* Ga$_{2}$O$_{3}$ with an amorphous structure, O atom (neighbours Ga at 1.85 Å (which has 3 O), Ga at 1.87 Å (5 O), Ga at 1.99 Å (6 O); 2.9 Å from the defect) at an O vacancy holding one H (charge 0; as H on metal; the missing O was bonded to 3 Ga; nearest metals Ga at 1.6 Å, Ga at 1.8 Å, Ga at 2.0 Å, Ga at 3.2 Å and Ga at 3.4 Å): HSE06 on r²SCAN geometries (remark: not checked against measurements; a learned potential made the glass; this form is never the stable one in HSE06) contact hyperfine parameter for O-17 -49.1 MHz, principal ¹⁷O hyperfine coupling constant of smallest magnitude -36.9 MHz, principal ¹⁷O hyperfine coupling constant of intermediate magnitude -36.9 MHz, ¹⁷O hyperfine principal value (largest in magnitude) -73.4 MHz
* amorphous InGaZnO$_{4}$ quenched at 3 K/ps, O atom (neighbours Ga at 1.99 Å (which has 5 O), Zn at 2.00 Å (4 O), In at 2.27 Å (6 O), In at 2.44 Å (6 O); H at 2.19 Å; 2.2 Å from the defect) at interstitial H (charge 0; as H on metal; nearest metals Zn at 1.7 Å, Ga at 2.2 Å, Ga at 2.7 Å, In at 2.9 Å and Zn at 3.2 Å): DFT (r2SCAN) (remark: a learned potential made the glass; this form is never the stable one in HSE06) contact hyperfine parameter for O-17 -68.0 MHz, principal ¹⁷O hyperfine coupling constant of smallest magnitude -32.0 MHz, principal ¹⁷O hyperfine coupling constant of intermediate magnitude -32.0 MHz, ¹⁷O hyperfine principal value (largest in magnitude) -140 MHz
* a-InGaZnO (In:Ga:Zn = 1:3:6), O atom (neighbours Ga at 1.88 Å (which has 4 O), Zn at 2.00 Å (3 O), Zn at 2.05 Å (4 O), Zn at 2.38 Å (5 O); 2.46 Å from the defect) at an O vacancy (charge +1; the missing O was bonded to 1 Ga and 3 Zn; nearest metals Zn at 1.7 Å, Zn at 1.9 Å, Zn at 2.2 Å, Zn at 2.9 Å and Ga at 2.9 Å): HSE06 on r²SCAN geometries (remark: not checked against measurements; a learned potential made the glass; this form is never the stable one in HSE06) contact hyperfine parameter for O-17 -33.3 MHz, principal ¹⁷O hyperfine coupling constant of smallest magnitude -27.5 MHz, principal ¹⁷O hyperfine coupling constant of intermediate magnitude -27.6 MHz, ¹⁷O hyperfine principal value (largest in magnitude) -44.9 MHz
* amorphous oxide of In and Ga in the atomic ratio 3:1, O atom (neighbours Ga at 1.89 Å (which has 3 O), In at 2.17 Å (5 O), In at 2.24 Å (6 O), In at 2.26 Å (6 O); 2.8 Å from the defect) at an O vacancy (charge +1; the missing O was bonded to 2 In and 2 Ga; nearest metals Ga at 1.8 Å, Ga at 2.2 Å, In at 2.5 Å, In at 2.6 Å and In at 3.6 Å): DFT (r2SCAN) (remark: not checked against measurements; a learned potential made the glass; it may ionize in a larger cell; this form is never the stable one in HSE06) contact hyperfine parameter for O-17 -56.6 MHz, principal ¹⁷O hyperfine coupling constant of smallest magnitude -49.1 MHz, principal ¹⁷O hyperfine coupling constant of intermediate magnitude -49.3 MHz, ¹⁷O hyperfine principal value (largest in magnitude) -71.3 MHz
* a-InGaZnO (In:Ga:Zn = 1:2:1), O atom (neighbours Ga at 1.81 Å (which has 3 O), In at 2.07 Å (5 O), Zn at 2.07 Å (4 O); 4.4 Å from the defect) at an O vacancy holding one H (charge 0; as H on metal; the missing O was bonded to 1 In, 1 Ga and 1 Zn; nearest metals Ga at 1.8 Å, In at 2.1 Å, Zn at 2.5 Å, Ga at 2.9 Å and Zn at 3.1 Å): DFT (r2SCAN) (remark: not checked against measurements; a learned potential made the glass; it may ionize in a larger cell; this form is never the stable one in HSE06) contact hyperfine parameter for O-17 -33.5 MHz, principal ¹⁷O hyperfine coupling constant of smallest magnitude -23.2 MHz, principal ¹⁷O hyperfine coupling constant of intermediate magnitude -23.8 MHz, ¹⁷O hyperfine principal value (largest in magnitude) -53.6 MHz
* amorphous oxide of Ga and Zn in the atomic ratio 5:1, O atom (neighbours Ga at 1.84 Å (which has 3 O), Zn at 1.87 Å (4 O), Ga at 1.94 Å (5 O); 2.63 Å from the defect) at an O vacancy (charge +1; the missing O was bonded to 2 Ga and 1 Zn; nearest metals Ga at 1.6 Å, Zn at 2.0 Å, Ga at 2.5 Å, Ga at 2.8 Å and Ga at 3.2 Å): HSE06 on r²SCAN geometries (remark: not checked against measurements; a learned potential made the glass; this form is never the stable one in HSE06) contact hyperfine parameter for O-17 -76.3 MHz, principal ¹⁷O hyperfine coupling constant of smallest magnitude -66.5 MHz, principal ¹⁷O hyperfine coupling constant of intermediate magnitude -67.4 MHz, ¹⁷O hyperfine principal value (largest in magnitude) -94.9 MHz
* a-InGaZnO (In:Ga:Zn = 2:1:2), O atom (neighbours Ga at 2.00 Å (which has 5 O), In at 2.15 Å (4 O), In at 2.28 Å (6 O), In at 2.41 Å (6 O); 3.18 Å from the defect) at an O vacancy (charge +1; the missing O was bonded to 2 In and 1 Ga; nearest metals In at 1.7 Å, In at 2.1 Å, Ga at 2.1 Å, Ga at 3.2 Å and Zn at 3.4 Å): DFT (r2SCAN) (remark: not checked against measurements; a learned potential made the glass; it may ionize in a larger cell; this form is never the stable one in HSE06) contact hyperfine parameter for O-17 -53.3 MHz, principal ¹⁷O hyperfine coupling constant of smallest magnitude -41.2 MHz, principal ¹⁷O hyperfine coupling constant of intermediate magnitude -41.4 MHz, ¹⁷O hyperfine principal value (largest in magnitude) -77.2 MHz
* amorphous oxide of Ga and Zn in the atomic ratio 2:1, O atom (neighbours Ga at 1.91 Å (which has 3 O), Ga at 1.92 Å (4 O), Ga at 1.92 Å (4 O), Zn at 2.36 Å (4 O); 3.17 Å from the defect) at an O vacancy (charge +1; the missing O was bonded to 2 Ga and 1 Zn; nearest metals Zn at 1.6 Å, Ga at 1.7 Å, Ga at 2.7 Å, Ga at 3.2 Å and Ga at 3.5 Å): HSE06 on r²SCAN geometries (remark: not checked against measurements; a learned potential made the glass; this form is never the stable one in HSE06) contact hyperfine parameter for O-17 -31.6 MHz, principal ¹⁷O hyperfine coupling constant of smallest magnitude -20.1 MHz, principal ¹⁷O hyperfine coupling constant of intermediate magnitude -20.2 MHz, ¹⁷O hyperfine principal value (largest in magnitude) -54.6 MHz
* a-InGaZnO (In:Ga:Zn = 1:1:2), O atom (neighbours Ga at 1.87 Å (which has 4 O), Zn at 1.99 Å (4 O), In at 2.09 Å (4 O), Zn at 2.28 Å (5 O); 3.78 Å from the defect) at an O vacancy holding one H (charge 0; as H on metal; the missing O was bonded to 2 In and 2 Zn; nearest metals In at 1.9 Å, Zn at 2.0 Å, Zn at 2.2 Å, In at 2.7 Å and Zn at 3.5 Å): HSE06 on r²SCAN geometries (remark: not checked against measurements; a learned potential made the glass; this form is never the stable one in HSE06) contact hyperfine parameter for O-17 -41.9 MHz, principal ¹⁷O hyperfine coupling constant of smallest magnitude -32.0 MHz, principal ¹⁷O hyperfine coupling constant of intermediate magnitude -32.3 MHz, ¹⁷O hyperfine principal value (largest in magnitude) -61.4 MHz
* amorphous In-Ga-Zn oxide (In:Ga:Zn = 3:1:2), O atom (neighbours Zn at 1.99 Å (which has 4 O), Zn at 2.01 Å (5 O), In at 2.08 Å (6 O), Zn at 2.10 Å (5 O); H at 2.04 Å; 2.04 Å from the defect) at interstitial H (charge 0; as H on metal; nearest metals Zn at 1.7 Å, Zn at 1.9 Å, Zn at 2.7 Å, In at 3.0 Å and Zn at 3.1 Å): DFT (r2SCAN) (remark: a learned potential made the glass; the structure isn't a minimum in HSE06; this form is never the stable one in HSE06) contact hyperfine parameter for O-17 -74.0 MHz, principal ¹⁷O hyperfine coupling constant of smallest magnitude -55.0 MHz, principal ¹⁷O hyperfine coupling constant of intermediate magnitude -55.0 MHz, ¹⁷O hyperfine principal value (largest in magnitude) -113 MHz
* a-InGaZnO (In:Ga:Zn = 1:4:1), O atom (neighbours Ga at 1.83 Å (which has 3 O), Ga at 1.86 Å (4 O), Zn at 1.99 Å (4 O); 2.99 Å from the defect) at an O vacancy (charge +1; the missing O was bonded to 3 Ga; nearest metals Ga at 1.8 Å, Ga at 2.4 Å, Ga at 2.8 Å, Ga at 2.9 Å and Ga at 3.1 Å): LAK on r²SCAN geometries (remark: not checked against measurements; a learned potential made the glass; this form is never the stable one in HSE06) contact hyperfine parameter for O-17 -51.2 MHz, principal ¹⁷O hyperfine coupling constant of smallest magnitude -39.6 MHz, principal ¹⁷O hyperfine coupling constant of intermediate magnitude -40.2 MHz, ¹⁷O hyperfine principal value (largest in magnitude) -73.9 MHz
* a-InGaZnO (In:Ga:Zn = 1:1:4), O atom (neighbours Zn at 1.99 Å (which has 4 O), Zn at 2.16 Å (5 O), In at 2.21 Å (5 O), In at 2.22 Å (6 O); 2.57 Å from the defect) with the most spin in its sphere at interstitial H (charge 0; as H on metal; nearest metals Zn at 1.7 Å, Zn at 1.7 Å, Zn at 3.3 Å, Ga at 3.4 Å and In at 3.5 Å): DFT (r2SCAN) (remark: a learned potential made the glass; the structure isn't a minimum in HSE06; this form is never the stable one in HSE06) contact hyperfine parameter for O-17 -25.0 MHz, principal ¹⁷O hyperfine coupling constant of smallest magnitude 4.0 MHz, principal ¹⁷O hyperfine coupling constant of intermediate magnitude 5.0 MHz, ¹⁷O hyperfine principal value (largest in magnitude) -84.0 MHz
* a-InGaZnO (In:Ga:Zn = 2:3:1), O atom (neighbours Zn at 1.95 Å (which has 4 O), In at 2.11 Å (5 O), In at 2.15 Å (5 O), In at 2.22 Å (6 O); 3.22 Å from the defect) at an O vacancy (charge +1; the missing O was bonded to 2 In, 1 Ga and 1 Zn; nearest metals In at 1.9 Å, Zn at 2.2 Å, In at 2.4 Å, Ga at 2.6 Å and Ga at 3.7 Å): DFT (r2SCAN) (remark: not checked against measurements; a learned potential made the glass; it may ionize in a larger cell; this form is never the stable one in HSE06) contact hyperfine parameter for O-17 -53.3 MHz, principal ¹⁷O hyperfine coupling constant of smallest magnitude -44.9 MHz, principal ¹⁷O hyperfine coupling constant of intermediate magnitude -45.2 MHz, ¹⁷O hyperfine principal value (largest in magnitude) -69.9 MHz
* a-InGaZnO (In:Ga:Zn = 5:1:3), O atom (neighbours Zn at 1.95 Å (which has 4 O), Zn at 1.96 Å (4 O), Zn at 2.04 Å (5 O), In at 2.32 Å (5 O); 3.3 Å from the defect) at an O vacancy (charge +1; the missing O was bonded to 2 In, 1 Ga and 1 Zn; nearest metals In at 2.1 Å, Zn at 2.3 Å, In at 2.6 Å, In at 3.2 Å and Ga at 3.2 Å): LAK on r²SCAN geometries (remark: not checked against measurements; a learned potential made the glass; it may ionize in a larger cell; this form is never the stable one in HSE06) contact hyperfine parameter for O-17 -70.4 MHz, principal ¹⁷O hyperfine coupling constant of smallest magnitude -58.0 MHz, principal ¹⁷O hyperfine coupling constant of intermediate magnitude -58.4 MHz, ¹⁷O hyperfine principal value (largest in magnitude) -94.8 MHz
* a-InGaZnO (In:Ga:Zn = 3:2:1), O atom (neighbours Ga at 2.04 Å (which has 5 O), In at 2.06 Å (6 O), In at 2.15 Å (6 O), In at 2.27 Å (5 O); 2.95 Å from the defect) at an O vacancy (charge +1; the missing O was bonded to 2 In and 2 Ga; nearest metals In at 2.1 Å, Ga at 2.3 Å, In at 2.3 Å, Ga at 2.4 Å and In at 3.0 Å): DFT (r2SCAN) (remark: not checked against measurements; a learned potential made the glass; it may ionize in a larger cell; this form is never the stable one in HSE06) contact hyperfine parameter for O-17 -57.1 MHz, principal ¹⁷O hyperfine coupling constant of smallest magnitude -52.0 MHz, principal ¹⁷O hyperfine coupling constant of intermediate magnitude -52.5 MHz, ¹⁷O hyperfine principal value (largest in magnitude) -66.8 MHz
* amorphous oxide of In and Zn in the atomic ratio 1:1, O atom (neighbours Zn at 1.93 Å (which has 4 O), In at 2.06 Å (3 O), In at 2.17 Å (5 O); 3.54 Å from the defect) at an O vacancy (charge +1; the missing O was bonded to 3 In; nearest metals In at 1.9 Å, In at 2.1 Å, In at 2.7 Å, Zn at 3.0 Å and Zn at 3.3 Å): DFT (r2SCAN) (remark: not checked against measurements; a learned potential made the glass; this form is never the stable one in HSE06) contact hyperfine parameter for O-17 -22.8 MHz, principal ¹⁷O hyperfine coupling constant of smallest magnitude -9.2 MHz, principal ¹⁷O hyperfine coupling constant of intermediate magnitude -9.5 MHz, ¹⁷O hyperfine principal value (largest in magnitude) -49.7 MHz